According to HSE06 hybrid DFT, Ba$_2$Pb$_2$SbSe$_2$Br [I4/mmm] has a formation energy from the elements of -1.2 eV atom⁻¹.
According to HSE06 hybrid DFT, Mg$_2$Sc$_6$N [Fm-3m] has a lowest ω$_{opt}$(Γ) (< 0 if imaginary) of 66.01 cm-1.
At the r2SCAN meta-GGA level, Ti$_8$In [I4/mmm] shows a mean atomic volume of 18 Å^3/atom.
At the DD-PBE0+SOC level, HfTiO4 [I41md] (+3.6% uniaxial strain along [001]) shows a theoretical direct gap E$_g$,dir of 4.127 eV.